Calculated properties

crystal; space group; system; functional; remark; result
anatase TiO2 (001), hydroxylated with 4.7 terminal OH per nm², at a HF coverage of 6.2 per nm²; -; 1.28 nm² surface cell; r2SCAN+rVV10; a rebuilt layer, which a real surface needn't reach; "average Bader charge, before surface modification, on surface Ti atoms that receive 1 added F 2.31 e; mean net atomic charge (Bader) after modification, surface Ti with 1 added F neighbors 2.38 e; average backbond length to O before the modification for surface Ti bound to 1 of the added F (intact backbonds only) 1.907 Å; mean Ti–O back-bond length after modification, intact back bonds of surface Ti bonded to 1 added F 1.942 Å"
SiF2 on OH/H-terminated Si(100)-(2×1), one of each per dimer, with the OH groups all on one side of the dimer row; -; molecularly adsorbed at 0.85 per nm²; r2SCAN+rVV10; at best metastable, as a reacted form is lower in r2SCAN+rVV10; "surface preparation energy (distortion to the adsorption geometry) 0.25 eV; deformation energy of the adsorbate 0.11 eV; adsorbate-slab interaction energy, excluding deformation energies -1.39 eV; non-local van der Waals contribution to the adsorption energy -0.21 eV; adsorption-induced change in zero-point energy 0.04 eV; harmonic wavenumber of the highest-frequency adsorbate mode 750 cm⁻¹"
gas-phase EI fragmentation pathway HCOF + e⁻ → FCO + H⁺ + 2e⁻; -; -; r2SCAN-D4//ωB97X-D3(BJ); not checked against measurements; thermochemical reaction threshold ΔE(0 K) 17.73 eV
cubic Al-Li compound Al3Li; Pm-3m, #221; off-stoichiometric, +0.2 at.% Li; PBEsol + transition-state theory with r2SCAN vibrations; "the same calculation in r2SCAN missed its lab check on diffusion in compounds; a lower path may exist"; "Ea of the net-transport (non-tracer) diffusivity of Al at 300 °C 1.63 eV; log10 D_Al (cm²/s) at 100 °C, net transport, not tracer -23.1; log10 D_Al (cm²/s) at 300 °C, net transport, not tracer -15.6; log10 D_Al (cm²/s) at 400 °C, net transport, not tracer -13.5"